Simulation summary

Within r²SCAN+rVV10//rev-vdW-DF2, the reaction Rh(CH2CHCHCH2)(Cp)* + O* → Rh(CH2CHCCH2)(Cp)* + OH* on Rh(111) precovered with 10.2 O per nm² (1.57 nm² cell) (remark: the same calculation in rev-vdW-DF2 missed its lab check on clean surfaces' barriers; the barrier may be too high, as the path starts above the reactants' lowest state; the clean surface was searched harder than the layer; the slab's lower magnetic state isn't used; the clean surface's cell may differ in width; it binds differently on the clean surface) is found to have an energy of the transition state less that on the clean surface, both relative to the gas of 2.45 eV.
Within optB88-vdW//rev-vdW-DF2, the reaction Ru(CH2CHCHCH2)(PhEt)* → Ru(CH2CHCHCH)(PhEt)* + H* on Ru(0001) precovered with 1.3 PhEt per nm² (1.59 nm² cell, PhEt: ethylbenzene) (remark: the same calculation in rev-vdW-DF2 missed its lab check on clean surfaces' barriers) is found to have an energy of the transition state less that on the clean surface, both relative to the gas of 0.75 eV.
dissociation of adsorbed (CH3)2NNH2 into adsorbed N(CH3)2 and NH2 on Mo(110) with 2.3 ethylcyclopentadienyl (EtCp) per nm² already adsorbed (surface cell area 1.75 nm²) was studied in rev-vdW-DF2 (remark: this method missed its lab check on clean surfaces' barriers; the clean surface's cell may differ in width), where its energy of the transition state less that on the clean surface, both relative to the gas equals 0.96 eV.
the splitting of surface-bound (CH3)3CNH2 into surface-bound CH3C(CH2)(CH3)NH2 and H on the iridium (111) surface already carrying 1.9 cyclopentadienyl ligands per square nanometer (surface cell area 1.61 nm²) was studied in RPBE//rev-vdW-DF2 (remark: the layer has a lower arrangement that the search missed; the clean surface's cell may differ in width), where its energy of the transition state less that on the clean surface, both relative to the gas equals 0.76 eV.